Simulation summary

compound, system, theory, remark, result
"α-cristobalite SiO2(101) with 4.9 single silanols per nm², after adding 4.9 HCl per nm²", "one impact of a neutral 25 eV Ar atom, incident along the normal, on a line that passes 1.69 Å from H 0.7 Å above the top and 1.79 Å from O at the top, slab at 0 K", r2SCAN molecular dynamics, "one trajectory, not a mean", kinetic energy of all atoms neither sputtered nor reflected at the end of the run (549 fs) 2.62 eV; ΔE_pot(t_end = 549 fs) 2.98 eV; accumulated damping loss E_damp to the surrounding solid at the last time step (t = 549 fs) 16.86 eV
"silicon (100) (clean p(2×2) buckled-dimer starting surface, added fluorine coverage 13.5 nm⁻²)", "one impact of a neutral 25 eV Xe atom, θ = 0°, impact point 0.1 Å from the uppermost Si atom, impact parameters 1.30 Å and 1.50 Å to two F atoms at +0.8 Å and +0.6 Å relative to the top, Ts = 0 K", r2SCAN molecular dynamics, "the slab is thin for this impact; one trajectory, not a mean", kinetic energy of all atoms neither sputtered nor reflected at the end of the run (623 fs) 3.32 eV; ΔE_pot(t_end = 623 fs) 9.21 eV; accumulated damping loss E_damp to the surrounding solid at the last time step (t = 623 fs) 11.58 eV